First-principles data

| crystal | space group | functional | remark | volume [Å³ per atom] |
|---|---|---|---|---|
| Sr2Zn3Al5 | P-4m2 | r²SCAN | - | 21 |
| AgCN | R3m | PET-OMAD-S+D3(BJ) (machine-learned potential) | doubtful: it relaxed to a cell whose proportions differ from the given one's by over 8% | 16 |